With r²SCAN+D3(BJ), we obtain for BaLaCuS3 (Cmcm) a computed band-gap energy of 1.59 eV.

With HISS, we obtain for P at the N position (P_N) (site 3 of 4) in V2W3CN4 (Amm2) (1 of 20 replaced) an average DOS within approximately ±0.4 eV of the Fermi level of 0.297 states/eV per atom.

Calculations on an isolated sheet of CrSiTe3 (R-3) (2L) with r²SCAN+D3(BJ) yield a CBM depth below vacuum of 4.54 eV.

With DFT (LDA), we obtain for Br at the S position (Br_S) (site 4 of 4) in ZrSn3S8 (P-3m1) (1 of 24 replaced) (remark: doubtful) a net magnetic moment of the simulation cell (spin only) of 0.000 Bohr magnetons and a highest spin magnetic moment among all atomic sites of 0.000 Bohr magnetons.

Calculations on ordered ZnSe0.25Te0.25S0.5 (Cm) with DFT-PBEsol yield a computed band-gap energy of 0.88 eV.

Calculations on a neutral Ca vacancy (V_Ca) in CaCoGa6 (P4/mmm) (32-atom cell, μi = μi(pure element)) with DFT-r2SCAN yield a formation energy E_f of 2.80 eV.

Calculations on Ti5SiCN3 (Imm2) with PET-MAD-S 1.6 (machine-learned potential) yield a K0 of 212 GPa.

Calculations on Sb substituting for Se in Ag3TeSe3Br (R3m) (1 in 12) with DFT-r2SCAN yield a substitution energy of 0.96 eV.

Calculations on Al4TeS5 (Imm2) with PET-OMat-S (machine-learned potential) yield a K0 of 29 GPa.

With SG4, we obtain for ScZr2Au6 (C2/m) a computed band-gap energy of 0.00 eV.

Calculations on Rh2Co3Ru (P-1) with DFT-PBEsol yield a polycrystalline longitudinal elastic wave velocity vl of 6.353 km s⁻¹, a transverse wave speed cT in a polycrystalline solid of 3.569 km s⁻¹ and a θD from the mean sound velocity of 515.8 K.

Calculations on Sn substituting for Al (site 1 of 2) in In2GaAl3Sb6 (Pmm2) (1 in 6) with DFT-r2SCAN yield a computed widest gap in the density of states around EF of 0.249 eV and a computed highest occupied to lowest unoccupied eigenvalue gap of 0.000 eV.

Calculations on Sr2AgZn (P4/mmm) with SevenNet-l3i5 (machine-learned potential) yield a K0 of 23 GPa.

With PET-MAD-S 1.6+D3(BJ) (machine-learned potential), we obtain for ScCl2Br (C2/m) a G_Hill of 5.84 GPa, a VRH-averaged elastic modulus E of 15.51 GPa and a Poisson's ratio (Voigt–Reuss–Hill average) of 0.329.

Calculations on a CuHfNS(11-20) slab (R-3m) (t_film = 5.4 Å) with HSE12 yield an ionization potential (IP) of 5.70 eV.

With DFT-r2SCAN, we obtain for a Ba3Mg4La(110) slab (P4/mmm) (t_film = 8.8 Å) a specific surface energy of 0.53 J/m^2.

With DFT-PBEsol, we obtain for BeGaSiN3 (Cc) a low-frequency dielectric constant of 9.7.

With DFT-PBEsol, we obtain for a Rb2LiRhBr6(11-20) slab (P-3m1) (t_film = 14.5 Å) an ionization potential (IP) of 5.62 eV.

Calculations on a neutral Sb antisite on the Ga site (Sb_Ga) (site 1 of 6) in Ga6P4AsSb (Pm) (24-atom cell, μi = μi(pure element)) with vdW-DF-C09 (remark: doubtful: it includes the strain energy of another functional's geometry) yield a formation energy E_f of 2.66 eV.

With DFT-r2SCAN, we obtain for Zn at the Cd position (Zn_Cd) (next to 3 O) in Cd3O2S (Cc) (1 of 18 replaced) a lattice parameter a of 6.490 Å, a lattice constant b of 11.26 Å, a unit-cell edge length c of 6.401 Å, a mean dopant–neighbour distance over the 3 closest atoms of 1.989 Å and a lattice volume change on a per-atom basis of -1.789 %.

Calculations on an ordered Cd0.2Hg0.4Zn0.4Se(11-20) slab (R3m) (t_film = 4.2 Å) with DFT-r2SCAN yield a CBM depth below vacuum of 3.87 eV.

With MACE-MPA-0 (machine-learned potential), we obtain for a TaFe2Pt(100) slab (I-4m2) (t_film = 3.7 Å) a specific surface energy of 2.50 J/m^2.

Calculations on an isolated sheet of Sb3AsSe6 (P21/m) (2L) with HSE06+D3 yield a computed band-gap energy of 0.83 eV.

Calculations on a BaCuSi(001) slab (P213) (t_film = 13.1 Å) with HISS (remark: doubtful: it includes the strain energy of another functional's geometry) yield a specific surface energy of 0.73 J/m^2.